When La3TlC [Pm-3m] (r2SCAN structure) is calculated with LAK + Boltzmann transport with a constant mean free path (remark: the same calculation in r2SCAN missed its lab check), the ordinary weak-field Hall coefficient at 295 K (negative if electron-like) is 7.42 ×10⁻¹⁰ m³/C.